Simulation summary

## TiAuZn<sub>2</sub> [Fm-3m, No. 225], (110) slab, 6.6 Å thick
PET-OMAD-S (machine-learned potential) results
surface energy per unit area: 1.4 J m⁻²

## BaCu2O3 [Cmmm], neutral Cu interstitial, 36-atom cell
HSE06 results
electronic DOS in a window of about ±0.4 eV centered on the Fermi energy: 0.245 states/eV per atom

## Sc<sub>4</sub>Ni<sub>4</sub>GaSi<sub>3</sub> [P2/m, No. 10]
MS-B86bl results
remark: doubtful: it includes the strain energy of another functional's geometry
ΔH<sub>mix</sub> relative to ScNiGa (Imma) and ScNiSi (Imma): 4.690 meV per atom

## La<sub>2</sub>NiPtO<sub>6</sub> [C2/m, No. 12]
r2SCAN+rVV10 results
remark: not the ground state
highest spin magnetic moment among all atomic sites: 1.614 Bohr magnetons

## A-site-ordered perovskite YV<sub>4</sub>Cu<sub>3</sub>O<sub>12</sub>
r2SCAN results
electronic DOS in a window of about ±0.4 eV centered on the Fermi energy: 0.348 states/eV per atom
spin polarization P close to the Fermi level: 98.64 %
highest spin magnetic moment among all atomic sites: 0.924 Bohr magnetons

## Co<sub>2</sub>AsTe<sub>2</sub>, Sn<sub>As</sub> in a sheet, substituted fraction x = 1/7
mBEEF results
remark: doubtful: it includes the strain energy of another functional's geometry
substitution energy: 0.8 eV

## Mo<sub>2</sub>RuNi, (100) thin film, ~8 Å slab cut parallel to {110} of the tetragonal parent structure, with Cu occupying the outermost Ni sites
PBEsol results
WF: 4.5 eV

## α-beryllium oxide, substitutional silver impurity at the beryllium site, on 1 of 18 sublattice sites
r2SCAN results
net magnetic moment of the simulation cell (spin only): 1 Bohr magnetons
highest spin magnetic moment among all atomic sites: 0.373 Bohr magnetons

## SrCuNiP2 [I-4m2]
PBEsol+DMFT results
largest lasting magnetic moment of any d shell in the paramagnetic regime: 0.071 Bohr magnetons
maximum short-time (τ = 0) d-shell moment: 0.954 Bohr magnetons
mass enhancement factor: 1.199

## Sn<sub>5</sub>Ge<sub>7</sub>Si<sub>4</sub> [P3m1, No. 156], Pb<sub>Sn</sub> (next to 3 Si and 1 Sn), substituted fraction x = 1/15
r2SCAN results
computed E<sub>LUMO</sub> − E<sub>HOMO</sub>: 0.000 eV

## ScCo<sub>2</sub> [P6<sub>3</sub>/mmc, No. 194], (10-10) slab, 4.1 Å thick
r2SCAN results
remark: doubtful
electronic DOS in a window of about ±0.2 eV centered on the Fermi energy: 0.572 states/eV per atom

## MnAu<sub>8</sub>Cu<sub>2</sub> [C2/m, No. 12], (001) slab, 12.1 Å thick
HSE06 results
net spin moment: 0.4 μB per atom

## bcc vanadium metal, (11-20) slab, 10.7 Å thick
HISS results
WF: 5.0 eV
measured: V (Im-3m): work function 4.1 eV (value at 0 K)

## Co3PdNi2 [P3m1], (11-20) surface, 6.3 Å film
HSE06 results
net spin moment: 1.4 μB per atom

## La<sub>2</sub>AgCu [Pmn2<sub>1</sub>, No. 31], (100) slab, 4.7 Å thick
BLYP results
electronic DOS in a window of about ±0.2 eV centered on the Fermi energy: 1.275 states/eV per atom

## YLuH<sub>2</sub>O<sub>2</sub>S<sub>2</sub> [Pm, No. 6]
SevenNet-l3i5 (machine-learned potential) results
Voigt–Reuss–Hill shear modulus: 28.20 GPa
modulus of elasticity (Hill average): 73.95 GPa
highest Γ-point phonon frequency of the simulation cell: 3614 cm⁻¹
ΔH<sub>mix</sub> relative to YHOS (P21/m) and LuHOS (P21/m): 1.431 meV per atom
Poisson's ratio ν<sub>H</sub> in the Hill approximation: 0.311
aggregate compressional wave velocity V<sub>P</sub>: 4.572 km s⁻¹

## Ti<sub>3</sub>TaMo<sub>8</sub> [Immm, No. 71], (001) slab, 14.3 Å thick
PBEsol results
surface energy per unit area: 3.9 J m⁻²

## MnCo3Ru2 [Amm2]
SevenNet-l3i5 (machine-learned potential) results
compression modulus: 177 GPa

## CoRh<sub>2</sub>Se<sub>3</sub>S [R-3m, No. 166]
SevenNet-0 (machine-learned potential) results
Voigt–Reuss–Hill shear modulus: 21.19 GPa
modulus of elasticity (Hill average): 58.99 GPa
highest Γ-point phonon frequency of the simulation cell: 317.7 cm⁻¹
ΔH<sub>mix</sub> relative to CoRh<sub>2</sub>S<sub>4</sub> (Fd-3m) and CoRh<sub>2</sub>Se<sub>4</sub> (Fd-3m): 5.806 meV per atom
Poisson's ratio ν<sub>H</sub> in the Hill approximation: 0.392
aggregate compressional wave velocity V<sub>P</sub>: 4.173 km s⁻¹

## In<sub>2</sub>GaAlSb<sub>4</sub> [P-4m2, No. 115], neutral Sb<sub>In</sub> (site 3 of 3), 32 atoms per supercell
HSE06 results
computed E<sub>LUMO</sub> − E<sub>HOMO</sub>: 0.000 eV

## Ca<sub>2</sub>Pd<sub>4</sub>InSn [P-3m1, No. 164], (10-10) slab, 7.9 Å thick
rMS-RPBEl results
remark: doubtful: it includes the strain energy of another functional's geometry
surface energy per unit area: 1.1 J m⁻²

## γ-lithium iron dioxide [I4<sub>1</sub>/amd, No. 141], (001) slab, 4.1 Å thick
PBEsol results
electronic DOS in a window of about ±0.2 eV centered on the Fermi energy: 0.370 states/eV per atom
spin polarization P close to the Fermi level: -33.92 %
highest spin magnetic moment among all atomic sites: 3.468 Bohr magnetons

## Mn<sub>2</sub>SnS<sub>6</sub> [C2/m, No. 12]
HISS results
computed width of the largest electronic gap close to E<sub>F</sub>: 0.589 eV
computed E<sub>LUMO</sub> − E<sub>HOMO</sub>: 0.589 eV
highest spin magnetic moment among all atomic sites: 3.612 Bohr magnetons

## Ti<sub>2</sub>Nb<sub>3</sub>N<sub>5</sub> [C2/m, No. 12], (010) slab, 4.3 Å thick
PBEsol results
remark: doubtful
electronic DOS in a window of about ±0.2 eV centered on the Fermi energy: 0.660 states/eV per atom

## VTlF2 [R-3m], (11-20) surface, 8.2 Å film
HSE06 results
computed bandgap energy: 0.0 eV

## RhPt<sub>4</sub> [I4/m, No. 87], (110) slab, 13.1 Å thick
LDA results
electronic DOS in a window of about ±0.2 eV centered on the Fermi energy: 1.852 states/eV per atom

## roquesite (copper indium disulfide), Ir<sub>Cu</sub>, substituted fraction x = 1/8
r2SCAN+D3(BJ) results
remark: doubtful
net magnetic moment of the simulation cell (spin only): 2.074 Bohr magnetons
highest spin magnetic moment among all atomic sites: 0.981 Bohr magnetons

## TaW<sub>3</sub>S<sub>2</sub>Se<sub>6</sub> [P-6m2, No. 187], Sb<sub>Se</sub> (site 1 of 3), substituted fraction x = 1/18
r2SCAN+D3(BJ) results
lattice parameter a: 3.277 Å
cell parameter along the c axis: 26.20 Å
average of the 3 shortest interatomic distances from the doping site: 2.908 Å
relative change in volume per atom: 0.327 %

## ScPd7Ge2, (100) film, about 8 Å thick (on the ordered crystal's own axes)
HSE06 results
computed bandgap energy: 0.0 eV

## PtS (platinous sulfide) [P4<sub>2</sub>/mmc, No. 131], platinum-site vanadium, substituted fraction x = 1/16
r2SCAN results
lattice parameter a: 3.495 Å
cell parameter along the c axis: 6.157 Å
average of the 4 shortest interatomic distances from the doping site: 2.410 Å
relative change in volume per atom: 0.680 %

## V<sub>3</sub>Mo [Cmcm, No. 63], (110) slab, 14.6 Å thick
rev-vdW-DF2 results
WF: 4.0 eV

## Ca2MnBr6 [C2/m], sheet, 1 layer
r2SCAN+rVV10 results
m<sub>e</sub>*: 1.40 mₑ